Compound, Symmetry, System, Functional, Remark, Work function φ [eV]
Sr2MnO3F, P4/nmm, "(100) surface, 9.5 Å film", optB88-vdW, not the ground state, 2.46